Computed values

At the HSE06 level, an Ag substitutional on Li in RuBa<sub>2</sub>LiO<sub>6</sub> [Fm-3m, No. 225] (1 in 4) shows a net spin magnetic moment per cell of 5.961 μ_B and a maximum local spin moment of 1.078 μ_B. According to r2SCAN+D3(BJ), a neutral native W interstitial in W<sub>2</sub>ZnLa<sub>2</sub>Ba<sub>2</sub>O<sub>12</sub> [R-3, No. 148] (38-atom cell) has a net spin magnetic moment per cell of 2 μ_B and a maximum local spin moment of 1.129 μ_B. At the r2SCAN+rVV10 level, a Hg substitutional on Zn (4-fold site) in ZnCrSF<sub>5</sub> [P1, No. 1] (1 in 4) shows a net spin magnetic moment per cell of 12 μ_B and a maximum local spin moment of 2.534 μ_B. At the r2SCAN+rVV10 level, an In substitutional on Si (site 3 of 4) in 8H-carborundum (12.5% In) (remark: doubtful) shows a net spin magnetic moment per cell of 0.235 μ_B and a maximum local spin moment of 0.154 μ_B. At the LDA+U+SOC level, a vanadium substitutional on Cu in copper(II) metasilicate [Pmma, No. 51] (25% V) (remark: not the ground state) shows a net spin magnetic moment per cell of 3.991 μ_B, a maximum local spin moment of 1.839 μ_B and a largest orbital moment magnitude on any atom of 0.100 μ_B. At the DD-r2SCANH level, a Pd-for-Cu substitution in tetragonal Be₂CuGaTe₄ [I-42m, tetragonal] (1 in 4) (remark: doubtful) shows a net spin magnetic moment per cell of 1 μ_B and a maximum local spin moment of 0.369 μ_B. At the rVV10 level, a neutral Mo vacancy defect (site 2 of 2) in VMo<sub>3</sub>Se<sub>8</sub> [P-6m2, No. 187] (36-atom cell) (remark: doubtful) shows a net spin magnetic moment per cell of 2.875 μ_B. According to PBEsol, a neutral native Tl interstitial in TlYGeBr<sub>6</sub> [P312, No. 149] (27-atom cell) (remark: doubtful: the moment doesn't fit the electron count, so bands are partly filled on this k-mesh) has a net spin magnetic moment per cell of 0.750 μ_B and a maximum local spin moment of 0.134 μ_B. At the r2SCAN+rVV10 level, a Ti substitutional on vanadium in kagome-staircase nickel orthovanadate (1 in 4) shows a net spin magnetic moment per cell of 11 μ_B and a maximum local spin moment of 1.620 μ_B. According to PBEsol, a neutral In vacancy (site 2 of 3) in In3Ga5P6As2 [R3m] (48-atom cell) (remark: doubtful) has a net spin magnetic moment per cell of 0.246 μ_B and a maximum local spin moment of 0.062 μ_B. At the PBEsol level, a Cd substitutional on Ga in ordered Sc<sub>0.5</sub>Ga<sub>0.25</sub>Al<sub>0.25</sub>N [Pm, No. 6] (1 in 4) shows a net spin magnetic moment per cell of 1 μ_B and a maximum local spin moment of 0.208 μ_B. According to r2SCAN+rVV10, a neutral Ge vacancy (site 1 of 9) in Ge9Si5 [Cm] (42-atom cell) (remark: doubtful: the moment doesn't fit the electron count, so bands are partly filled on this k-mesh) has a net spin magnetic moment per cell of 1.104 μ_B and a maximum local spin moment of 0.153 μ_B. According to r2SCAN, a Cd substitutional on Na (site 2 of 2) in ordered Na<sub>0.75</sub>Li<sub>0.25</sub>I [Cmmm, No. 65] (1 in 12) has a net spin magnetic moment per cell of 1 μ_B and a maximum local spin moment of 0.496 μ_B. At the PBEsol level, a neutral O vacancy defect (2-fold site) in V<sub>2</sub>MnBaK<sub>2</sub>O<sub>8</sub> [P-3m1, No. 164] (28-atom cell) shows a net spin magnetic moment per cell of 10 μ_B and a maximum local spin moment of 4.122 μ_B. At the r2SCAN level, a neutral Ni vacancy defect (next to 10 Ni) in Ni<sub>11</sub>HfP [C2/m, No. 12] (26-atom cell) (remark: doubtful: two programs disagree under PBEsol) shows a net spin magnetic moment per cell of 8.113 μ_B. At the PBEsol level, a Mn substitutional on Mg in layered hexagonal MoMgN<sub>2</sub> (25% Mn) shows a net spin magnetic moment per cell of 4.94 μ_B and a maximum local spin moment of 3.968 μ_B.